orthorhombic cobalt oxide CoO in #61 | r2SCAN+U | maximum magnetic moment on an individual atom: 2.45 μB | saturation magnetization: 0.00 T | energy of the lowest non-ferromagnetic order relative to the ferromagnetic state: -55 meV per magnetic atom [measured: CoO (NaCl type): ordered moment = 3.8 μB (for Co, low temperature, type 2 structure, moment 11.5 deg from [001], neutron diffraction)]
trigonal LaFeTeO₆ in #149 | r2SCAN+U | maximum magnetic moment on an individual atom: 4.02 μB | saturation magnetization: 0.00 T | energy of the lowest non-ferromagnetic order relative to the ferromagnetic state: -2 meV per magnetic atom
AlVO3 in R-3 | r2SCAN+U | maximum magnetic moment on an individual atom: 1.49 μB | saturation magnetization: 0.00 T
tetragonal GdBiO₂Br₂ in #99 | r2SCAN+rVV10 | maximum magnetic moment on an individual atom: 6.86 μB | saturation magnetization: 0.00 T | energy of the lowest non-ferromagnetic order relative to the ferromagnetic state: -1 meV per magnetic atom
ThCoGe in Pnma | DFT (r2SCAN) | maximum magnetic moment on an individual atom: 1.20 μB | saturation magnetization: 0.19 T | abs((N_↑ − N_↓)/(N_↑ + N_↓)) at E_F: 19 % | energy of the lowest non-ferromagnetic order relative to the ferromagnetic state: 8 meV per magnetic atom
tetragonal tantalum molybdenum oxide TaMoO₄ in #109 | DFT (r2SCAN) | maximum magnetic moment on an individual atom: 1.53 μB | saturation magnetization: 0.00 T | energy of the lowest non-ferromagnetic order relative to the ferromagnetic state: -46 meV per magnetic atom
monoclinic CoTeSe in #14 | DFT (r2SCAN) | maximum magnetic moment on an individual atom: 1.16 μB | saturation magnetization: 0.20 T | abs((N_↑ − N_↓)/(N_↑ + N_↓)) at E_F: 100 % | energy of the lowest non-ferromagnetic order relative to the ferromagnetic state: 55 meV per magnetic atom
rhombohedral manganese tin fluoride MnSnF₆ in #148 | DFT (r2SCAN) | maximum magnetic moment on an individual atom: 4.24 μB | saturation magnetization: 0.00 T | energy of the lowest non-ferromagnetic order relative to the ferromagnetic state: -5 meV per magnetic atom
orthorhombic calcium nickel ruthenium boride CaNiRu₂B₂ in #74 | DFT (r2SCAN) | maximum magnetic moment on an individual atom: 0.28 μB | saturation magnetization: 0.00 T | abs((N_↑ − N_↓)/(N_↑ + N_↓)) at E_F: 0.0 % | energy of the lowest non-ferromagnetic order relative to the ferromagnetic state: -7 meV per magnetic atom
UTa2N2 in R-3m | DFT (r2SCAN) | maximum magnetic moment on an individual atom: 1.62 μB | saturation magnetization: 0.36 T | abs((N_↑ − N_↓)/(N_↑ + N_↓)) at E_F: 35 % | energy of the lowest non-ferromagnetic order relative to the ferromagnetic state: 131 meV per magnetic atom
CsCrCl4 in C2/c | DFT-PBE | maximum magnetic moment on an individual atom: 2.63 μB | saturation magnetization: 0.15 T | energy of the lowest non-ferromagnetic order relative to the ferromagnetic state: 0.0 meV per magnetic atom
cubic cesium potassium chromium fluoride Cs₂KCrF₆ in #225 | DFT-PBE | maximum magnetic moment on an individual atom: 2.39 μB | saturation magnetization: 0.18 T | energy of the lowest non-ferromagnetic order relative to the ferromagnetic state: 0.0 meV per magnetic atom
cubic europium magnesium technetium hydride EuMgTcH₆ in #216 | DFT (r2SCAN) | maximum magnetic moment on an individual atom: 6.34 μB | saturation magnetization: 0.79 T | abs((N_↑ − N_↓)/(N_↑ + N_↓)) at E_F: 100 % | energy of the lowest non-ferromagnetic order relative to the ferromagnetic state: 26 meV per magnetic atom
tetragonal manganese palladium nitride MnPd₂N in #139 | DFT-PBE | maximum magnetic moment on an individual atom: 2.64 μB | saturation magnetization: 0.73 T | abs((N_↑ − N_↓)/(N_↑ + N_↓)) at E_F: 26 % | energy of the lowest non-ferromagnetic order relative to the ferromagnetic state: 35 meV per magnetic atom
ReO3-type TiF₃ | DFT (r2SCAN) | maximum magnetic moment on an individual atom: 0.73 μB | saturation magnetization: 0.19 T | abs((N_↑ − N_↓)/(N_↑ + N_↓)) at E_F: 100 % | energy of the lowest non-ferromagnetic order relative to the ferromagnetic state: 40 meV per magnetic atom
hexagonal potassium barium chromium fluoride KBaCrF₆ in #186 | r2SCAN+U (remark: the magnetic order is undecided) | maximum magnetic moment on an individual atom: 2.39 μB | saturation magnetization: 0.27 T | energy of the lowest non-ferromagnetic order relative to the ferromagnetic state: 0.0 meV per magnetic atom